DFT results

When Ga2AlBN4 [#111] is calculated with PET-OMat-S (machine-learned potential), the shear modulus (Hill average) is 139.7 GPa, the Young's modulus (Hill average) is 342.8 GPa, the elastic constant C11 is 348.4 GPa, the elastic constant C12 is 139.1 GPa, the elastic constant C13 is 148.6 GPa and the elastic constant C33 is 316.0 GPa.
We ran SevenNet-0 (machine-learned potential) on RhPtAl2 [#225] (remark: doubtful: the cell is unstable against strain in DFT) and found that its shear modulus (Hill average) is 21.13 GPa, its Young's modulus (Hill average) is 61.12 GPa, its Poisson's ratio (Hill average) is 0.446, its longitudinal speed of sound in a polycrystal is 4.571 km/s, its transverse speed of sound in a polycrystal is 1.427 km/s and its elastic Debye temperature is 200.4 K.
We ran PET-MAD-S 1.6 (machine-learned potential) on SrAg4P2 [R-3m] and found that its shear modulus (Hill average) is 21.62 GPa, its Young's modulus (Hill average) is 58.30 GPa, its elastic constant C11 is 122.0 GPa, its elastic constant C12 is 57.28 GPa, its elastic constant C13 is 34.10 GPa and its elastic constant C33 is 93.16 GPa.
We ran PET-OMat-S (machine-learned potential) on Ge3C [#164] and found that its shear modulus (Hill average) is 44.35 GPa, its Young's modulus (Hill average) is 109.5 GPa, its elastic constant C11 is 114.5 GPa, its elastic constant C12 is 23.51 GPa, its elastic constant C13 is 46.25 GPa and its elastic constant C33 is 181.0 GPa.
We ran PET-MAD-S 1.6 (machine-learned potential) on LaPt3P [P4mm] and found that its shear modulus (Hill average) is 45.90 GPa, its Young's modulus (Hill average) is 124.5 GPa, its elastic constant C11 is 205.6 GPa, its elastic constant C12 is 94.45 GPa, its elastic constant C13 is 120.5 GPa and its elastic constant C33 is 223.1 GPa.
We ran PET-OMat-S (machine-learned potential) on Mg5S2SeTe2 [Cm] and found that its shear modulus (Hill average) is 16.72 GPa, its Young's modulus (Hill average) is 44.40 GPa, its highest zone-centre vibration of the computed cell is 337.2 cm⁻¹, its Poisson's ratio (Hill average) is 0.327, its longitudinal speed of sound in a polycrystal is 4.590 km/s and its transverse speed of sound in a polycrystal is 2.326 km/s.
We ran PET-OMat-S (machine-learned potential) on BaHgS2 [#166] and found that its shear modulus (Hill average) is 4.34 GPa, its Young's modulus (Hill average) is 12.33 GPa, its elastic constant C11 is 30.56 GPa, its elastic constant C12 is 18.18 GPa, its elastic constant C13 is 21.23 GPa and its elastic constant C33 is 62.73 GPa.
When Ga5N2P3 [#160] is calculated with PET-MAD-S 1.6 (machine-learned potential), the shear modulus (Hill average) is 62.85 GPa, the Young's modulus (Hill average) is 158.0 GPa, the elastic constant C11 is 192.5 GPa, the elastic constant C12 is 64.70 GPa, the elastic constant C13 is 55.14 GPa and the elastic constant C33 is 241.3 GPa.
We ran PET-MAD-S 1.6 (machine-learned potential) on ScGaAlN3 [#186] and found that its shear modulus (Hill average) is 77.42 GPa, its Young's modulus (Hill average) is 202.2 GPa, its elastic constant C11 is 297.1 GPa, its elastic constant C12 is 115.1 GPa, its elastic constant C13 is 111.7 GPa and its elastic constant C33 is 291.0 GPa.
We ran MACE-MPA-0 (machine-learned potential) on VPtO4 [#109] (remark: not the ground state) and found that its shear modulus (Hill average) is 78.52 GPa, its Young's modulus (Hill average) is 210.4 GPa, its Poisson's ratio (Hill average) is 0.340, its longitudinal speed of sound in a polycrystal is 6.391 km/s, its transverse speed of sound in a polycrystal is 3.149 km/s and its elastic Debye temperature is 475.7 K.
When Sr2Cu2In [Immm] is calculated with PET-OMAD-S (machine-learned potential), the shear modulus (Hill average) is 18.79 GPa, the Young's modulus (Hill average) is 48.88 GPa, the Poisson's ratio (Hill average) is 0.301, the longitudinal speed of sound in a polycrystal is 3.422 km/s, the transverse speed of sound in a polycrystal is 1.825 km/s and the elastic Debye temperature is 208.8 K.
When InS [Pnnm] is calculated with PET-OMAD-S (machine-learned potential), the shear modulus (Hill average) is 20.28 GPa, the Young's modulus (Hill average) is 50.22 GPa, the Poisson's ratio (Hill average) is 0.238, the longitudinal speed of sound in a polycrystal is 3.341 km/s, the transverse speed of sound in a polycrystal is 1.958 km/s and the elastic Debye temperature is 227.1 K.
We ran PET-OMAD-S (machine-learned potential) on Ge3Pb6C [#160] and found that its shear modulus (Hill average) is 8.43 GPa, its Young's modulus (Hill average) is 23.62 GPa, its elastic constant C11 is 50.64 GPa, its elastic constant C12 is 31.35 GPa, its elastic constant C13 is 33.72 GPa and its elastic constant C33 is 59.03 GPa.
When CdHg2Se2Te [#36] is calculated with Stillinger-Weber (force field), the shear modulus (Hill average) is 19.77 GPa, the Young's modulus (Hill average) is 52.23 GPa, the Poisson's ratio (Hill average) is 0.321, the longitudinal speed of sound in a polycrystal is 3.181 km/s, the transverse speed of sound in a polycrystal is 1.633 km/s and the elastic Debye temperature is 175.6 K.
We ran DFT (PBEsol) on CaSc2O4 (calcium scandate) [#11] and found that its shear modulus (Hill average) is 39.91 GPa, its Young's modulus (Hill average) is 108.2 GPa, its Poisson's ratio (Hill average) is 0.356, its longitudinal speed of sound in a polycrystal is 7.055 km/s and its transverse speed of sound in a polycrystal is 3.338 km/s.
We ran rVV10 on TaTe2H [#160] and found that its shear modulus (Hill average) is 25.83 GPa, its Young's modulus (Hill average) is 64.76 GPa, its elastic constant C11 is 137.9 GPa, its elastic constant C12 is 40.20 GPa and its elastic constant C13 is 13.75 GPa.